Within hybrid DFT (HSE06), CaAl2P2 (space group P63/mmc, hexagonal) is found to have a volume of 21.3 Å³/atom. chalcopyrite CdSnP2 (space group I-42d) was studied in hybrid DFT (HSE06), where its calculated band gap equals 1.20 eV. When it is measured, the band gap is 1.17 eV (chalcopyrite). Cu5Zn2O8 (space group Immm, orthorhombic) was studied in DFT (r2SCAN), where its density equals 5.16 g/cm³, its energy above competing phases equals 95 meV/atom, its cohesive energy equals 3.87 eV/atom and its states at Fermi level equals 0.29 per eV per atom. Within HSEsol, Y2CdSe4 (space group P2/m) is found to have a volume of 26.2 Å³/atom. Within hybrid DFT (HSE06), Be3H4F2 (space group C2, monoclinic) is found to have a calculated least direct gap of 7.13 eV and a density of 1.39 g/cm³. Gd2MnO6 (space group I-42m) was studied in DFT-PBE, where its magnetic moment equals 0.00 μB/atom. Within r²SCAN+rVV10, LuAcS3 (space group Cmcm) (remark: the crystal is unstable) is found to have an energy to give off solid S of 3.47 eV per S atom. Within r²SCAN+rVV10, AgSbP2S6 (space group P-31c, trigonal) is found to have a magnetic moment of 0.00 μB/atom. Within DFT (r2SCAN), Cu2GeTe3 (space group Cc, monoclinic) is found to have a density of 6.01 g/cm³, an energy above competing phases of 12 meV/atom, a cohesive energy of 3.20 eV/atom and a states at Fermi level of 0.07 per eV per atom. In the lab, Cu2GeTe3 (phase not stated) shows a density of 5.92 g/cm³. Within DFT (r2SCAN), SbAs3Se6 (space group P21) is found to have a magnetic moment of 0.00 μB/atom. Hf2Pt2In (space group P42/mnm, tetragonal) was studied in DFT (r2SCAN), where its volume equals 19.1 Å³/atom. Within DFT (r2SCAN), LiSc2Mg3Pt2 (space group P-4m2) is found to have a formation energy of -0.68 eV/atom.